First-principles data

We ran HSE06 (partly with r²SCAN force constants) + T-matrix and Boltzmann transport on the point defect Na_Si in zincblende Ge0.5Si0.5 (ordered structure, neutral charge state with 1 unpaired electron) (remark: the same calculation in r2SCAN missed its lab check; leaves out scattering by the defect's spin or reorientation; may not be converged in the phonon mesh; the change in the bonds probably reaches beyond the atoms calculated; rough, as it's largely extrapolated to long waves; rough, as its spin state depends on the k-points; the real, disordered material conducts heat much less well; rough, as an atom is too loosely held to be harmonic) and found that its lattice thermal conductivity at 300 K (1e21 defects/cm³) is 6.12 W/(m K).
When the point defect Ag_Zn in GaInZnO4 (#160) (ordered host, 1×10²⁰ defects per cm³ in charge state +1, excluding free-carrier scattering) is calculated with HSE06 (partly with r²SCAN force constants) + T-matrix and Boltzmann transport (remark: the same calculation in r2SCAN missed its lab check on dopants that give free carriers; the defect's scattering is probably a little low; the real, disordered material conducts heat much less well), the lattice thermal conductivity at 300 K (perpendicular to c) is 19.9 W/(m K) and the lattice thermal conductivity at 300 K (along c) is 14.8 W/(m K).
When interstitial Co in wurtzite AlN (P63mc) (charge +1, 2 unpaired electrons, no free-carrier scattering, 1e20 defects/cm³) is calculated with PBEsol (partly with r²SCAN force constants) + T-matrix and Boltzmann transport (remark: the same calculation in r2SCAN missed its lab check on dopants that give free carriers; the defect's scattering is probably a little low; leaves out scattering by the defect's spin or reorientation), the lattice thermal conductivity at 300 K (perpendicular to c) is 141 W/(m K) and the lattice thermal conductivity at 300 K (along c) is 133 W/(m K).
When the point defect Ni_i in 4H-SiC (4H polytype, Q = +1 e, 1 unpaired electron(s), no phonon scattering by free carriers, 1×10²⁰ cm⁻³ of the defect, orientation-averaged) is calculated with PBEsol (partly with r²SCAN force constants) + T-matrix and Boltzmann transport (remark: the same calculation in r2SCAN missed its lab check on dopants that give free carriers; the defect's scattering is probably a little low; leaves out scattering by the defect's spin or reorientation; rough, as its electronic state depends on the k-points; sensitive to a small gap between the defect's levels), the lattice thermal conductivity at 300 K (free paths limited by boundaries to 20 nm) is 24.6 W/(m K), the lattice thermal conductivity at 300 K (free paths limited by boundaries to 100 nm) is 51.3 W/(m K) and the lattice thermal conductivity at 300 K (free paths limited by boundaries to 1000 nm) is 84.7 W/(m K).
We ran r²SCAN + T-matrix and Boltzmann transport on the point defect Mo_i in cubic BN (neutral charge state) (remark: this method missed its lab check; rough, as it's largely extrapolated to long waves) and found that its lattice thermal conductivity at 300 K (1e21 defects/cm³) is 46.8 W/(m K).
When the point defect C_i in monoclinic HfO2 (#14) (q = 0, Nd = 1×10²⁰ cm⁻³, lattice parameters ordered a < b < c) is calculated with r²SCAN + T-matrix and Boltzmann transport (remark: this method missed its lab check; the host's anharmonic force constants fit less well than usual; its structure depends on the supercell's size), the lattice thermal conductivity at 300 K (along a) is 11.6 W/(m K), the lattice thermal conductivity at 300 K (along b) is 12.6 W/(m K) and the lattice thermal conductivity at 300 K (perpendicular to a and b) is 9.80 W/(m K).
We ran r²SCAN + T-matrix and Boltzmann transport on B on Zn's site in ZnTe (F-43m) (charge +1, no free-carrier scattering) (remark: this method missed its lab check on dopants that give free carriers; the defect's scattering is probably a little low) and found that its lattice thermal conductivity at 300 K (1e17 defects/cm³) is 18.1 W/(m K), its lattice thermal conductivity at 300 K (1e18 defects/cm³) is 18.0 W/(m K), its lattice thermal conductivity at 300 K (1e19 defects/cm³) is 17.5 W/(m K), its lattice thermal conductivity at 300 K (1e20 defects/cm³) is 14.1 W/(m K) and its lattice thermal conductivity at 300 K (1e21 defects/cm³) is 7.05 W/(m K).
When the point defect Ba_C in cubic diamond (C) (defects of charge -2 at 1 × 10²⁰ cm⁻³, no scattering by free electrons or holes) is calculated with PBEsol (partly with r²SCAN force constants) + T-matrix and Boltzmann transport (remark: the same calculation in r2SCAN missed its lab check on dopants that give free carriers; from a small supercell, whose images affect the defect strongly), the lattice thermal conductivity at 300 K (free paths limited by boundaries to 20 nm) is 58.8 W/(m K), the lattice thermal conductivity at 300 K (free paths limited by boundaries to 100 nm) is 146 W/(m K) and the lattice thermal conductivity at 300 K (free paths limited by boundaries to 1000 nm) is 254 W/(m K).